Within r2SCAN + spin-orbit coupling, monoclinic PdSiSe3 (space group C2/m, No. 12) (remark: The undoped crystal's own electrons and holes change the coefficient by 10 μV/K or more up to 10¹⁸ per cm³ at 900 K, and the second set's often at heavier doping and lower temperature too. Those values hang on the gap, and on giving electrons and holes the same relaxation time. r2SCAN usually makes a gap too narrow) is found to have a zero-doping Seebeck coefficient at 600 K in the third most conductive principal direction of 114 μV K⁻¹ and a zero-doping Seebeck coefficient at 900 K in the third most conductive principal direction of 129 μV K⁻¹.

Within r²SCAN, trigonal BaPtRuO6 (space group P312, No. 149) is found to have a Ba RMS displacement per axis at 0 K of 0.040 Å, a Pt RMS displacement per axis at 0 K of 0.029 Å, a Ru RMS displacement per axis at 0 K of 0.033 Å and an O RMS displacement per axis at 0 K of 0.059 Å.